With HSE06 on r2SCAN geometries, we obtain for an O atom (of a hydroxyl; neighbours Zn at 2.00 Å (which has 5 O), Zn at 2.05 Å (4 O), In at 2.21 Å (5 O); H at 1.001 Å; 1.0 Å from the defect) at interstitial H (charge +1; as a hydroxyl; nearest metals Zn at 2.4 Å, Zn at 2.4 Å, In at 2.5 Å, Ga at 2.6 Å and Ga at 2.9 Å) in a-InGaZnO₄ (cooling rate 3 K/ps) (remark: such values missed their lab check; a learned potential made the glass; includes a lasting rearrangement of the glass) a ¹⁷O quadrupolar coupling constant C_Q of -3.76 MHz and an EFG asymmetry parameter η of 0.38.